{"compound": "monoclinic Sr₂FeRh₂", "space_group": "C2/c", "method": "r²SCAN", "electric field gradient (EFG) Vzz at strontium nuclei [×10²¹ V/m²]": 7.33, "asymmetry parameter of the electric field gradient at Sr": 0.81, "Sr quadrupolar coupling constant CQ (absolute value) [MHz]": 54.0, "max. NQR freq. (Sr) [MHz]": 8.51, "electric field gradient (EFG) Vzz at iron nuclei [×10²¹ V/m²]": 4.93, "asymmetry parameter of the electric field gradient at Fe": 1}
{"compound": "monoclinic AgAuSbTe₃", "space_group": "P2₁/m", "method": "r2SCAN+rVV10", "electric field gradient (EFG) Vzz at silver nuclei [×10²¹ V/m²]": -5.42, "asymmetry parameter of the electric field gradient at Ag": 0.22, "electric field gradient (EFG) Vzz at antimony nuclei [×10²¹ V/m²]": -7.81, "asymmetry parameter of the electric field gradient at Sb": 0.29, "Sb quadrupolar coupling constant CQ (absolute value) [MHz]": 103, "max. NQR freq. (Sb) [MHz]": 30.3}